{"compound": "Σ27 (115)[1-10] symmetric tilt grain boundary in fluorite NiSi2", "method": "PBEsol + Landauer transport", "remark": "the same calculation in r2SCAN missed its lab check on pure metals' clean boundaries", "Sharvin-corrected specific resistance [fΩ m²]": 3.44, "R̄ [%]": 66.0, "Landauer conductance per unit area [×10¹⁵ S/m²]": 0.1916}
{"compound": "In-Ga-Zn oxide (amorphous, 1:2:1 metal atomic ratio)", "system": "Zn atom (bonded to 4 O at 1.94 to 1.98 Å), no defects, quench #4", "method": "LAK on r2SCAN geometries", "remark": "such values missed their lab check; a learned potential made the glass", "⁶⁷Zn quadrupole coupling C_Q (eQV_zz/h) [MHz]": 10.6}
{"compound": "an O vacancy with added 2 F near the interface of amorphous HfO2 on amorphous InGa3Zn2O8", "system": "5.8 Å into the amorphous HfO2 from interface 1", "method": "r²SCAN", "remark": "one site in one model; a lower structure may be missing; not checked against measurements", "ΔE_pass relative to F2 molecules, EF at mid-gap of a-InGa3Zn2O8 (negative = exothermic) [eV]": -5.59, "ΔE_rxn for passivation from 2 HF releasing H2 (exothermic negative), at mid-gap EF of amorphous InGa3Zn2O8 [eV]": 0.04}
{"compound": "gaseous SeI3⁺", "system": "singlet, cation of: selenium triiodide", "method": "ωB97X-D3(BJ)", "distance between the central Se atom and a coordinating I atom [Å]": 2.467, "I-Se-I bond angle (min.) [°]": 102, "maximum I-Se-I angle [°]": 103}